First-principles data

Pr5C2Cl9 (space group P-1) by r2SCAN → stiffness matrix element C11 89.8 GPa, stiffness matrix element C12 35.7 GPa, stiffness matrix element C13 18.7 GPa, stiffness matrix element C22 82.3 GPa, stiffness matrix element C23 19.0 GPa, stiffness matrix element C33 53.6 GPa
YRuPtSi2 (space group I-4m2) by r2SCAN → resistivity × MFP, worst axis 19.8 ×10⁻¹⁶ Ω m²
sodium silver plutonium chloride (NaAg2PuCl6) (space group R-3) by r2SCAN+rVV10 → E_above_hull 46 meV/atom, cohesive energy of the solid 3.56 eV per atom, density 4.49 g/cm^3, formation energy with SOC -1.644 eV per atom
Nb2MoSe2S4 (space group Cm) by r2SCAN+rVV10 → density of states at the Fermi energy 0.21 per eV per atom
intermetallic Sc4MgZnGa2 (space group R-3m) by r2SCAN → dNN(Sc–Zn) 2.79 Å, dNN(Sc–Ga) 2.84 Å, dNN(Sc–Mg) 2.98 Å
C8H18Cl3FeN2O6 (space group C2) by r2SCAN+U+rVV10 → 2p orbital population per N atom (occupied states) 3.3, centroid of the occupied N 2p PDOS (E_VBM = 0) -7.13 eV, 1s orbital population per H atom (occupied states) 0.6, centroid of the occupied H 1s PDOS (E_VBM = 0) -5.76 eV, 3d orbital population per Fe atom (occupied states) 5.7, centroid of the occupied Fe 3d PDOS (E_VBM = 0) -5.80 eV
thallium hafnium tungsten oxide (Tl2HfW3O12) (space group R-3m) by r2SCAN → effective mass of electrons in the (001) plane 1.0 m0
intermetallic LaCuZn (space group P-6m2) by r2SCAN → volume-specific absorption cross-section σ_abs/V of a small sphere in H₂O (400–700 nm) 29 μm²/μm³, volume-specific absorption cross-section σ_abs/V of a small sphere in H₂O (700–1350 nm) 3.3 μm²/μm³
CaInGaF6 (space group P312) by r2SCAN → E_above_hull 69 meV/atom, cohesive energy of the solid 4.45 eV per atom, density 3.59 g/cm^3
Sr2Au3In5 (space group Cmc21) by r2SCAN → resistivity × MFP, worst axis 46.1 ×10⁻¹⁶ Ω m²
AgCo(SeO3)2 (space group Pna2_1) by r2SCAN+U shifted to the HSE06 gap → long-wavelength limit of the optical refractive index n∞ 2.14, clamped-ion dielectric permittivity ε(∞) 4.58, n(589 nm) 2.23, double refraction at long wavelengths 0.075, birefringence at a wavelength of 589 nm 0.084, Abbe number (νd) 17
intermetallic Y3Cu2Al9 (space group Immm) by r2SCAN → electric field gradient (EFG) Vzz at copper nuclei -1.17 ×10²¹ V/m², asymmetry parameter η of the Cu EFG tensor 0.96, Cu quadrupolar coupling magnitude 6.21 MHz, highest-frequency Cu NQR line 3.55 MHz